Calculated properties

HSE predicts that an adatom of Sn on free-standing monolayer InSe (remark: such sites, shapes and spins missed their lab check) has a height of the Sn atom above the sheet's outer atomic plane (charge +1) of 1.99 Å, a Bader charge of the Sn atom (charge +1) of 0.63 e, a net spin moment (charge 0) of 0.0 μB, a distance from the Sn atom to its nearest neighbour, Se (charge 0) of 2.66 Å, a height of the Sn atom above the sheet's outer atomic plane (charge 0) of 1.76 Å and a Bader charge of the Sn atom (charge 0) of 0.92 e.